Calculated properties

1. CaHF in P4/nmm: SCAN+rVV10 strong-absorption onset (α = 10 μm⁻¹) 4.630 eV, optical reflectivity at a wavelength of 589 nm 7.089 %, index of refraction n for 589 nm light 1.726, k at 589 nm 0.000, index of refraction n for 193 nm light 1.872, k at 193 nm 0.750